Simulation summary

Measurements on FePSe3 (rhombohedral, R-3) find an optical gap of 1.3 eV. LDA predicts that FePSe3 (No. 148) (remark: doubtful) has a calculated band gap of 0.0 eV.

Experiment gives Al4SiO8 (mullite, Pbam) a bulk modulus of 166.5 GPa (single crystal, 298 K, derived from single-crystal elastic constants, resonant ultrasound spectroscopy). rigid-ion Morse (force field) gives Al4SiO8 (C2/m) a bulk modulus B of 203 GPa.

r2SCAN predicts that the In_Cd defect (site 2 of 3) in CdMg (No. 156) (16.7% In doping, +1.5% biaxial strain in the (0001) plane) has a density of states N(E) averaged over approximately EF ± 0.4 eV of 0.365 states/eV per atom.

r²SCAN+D3(BJ) gives Cl substituting for S (site 1 of 5) in Hf3S5Se (P3m1) (1 in 20) a ΔE_sub of 0.1 eV.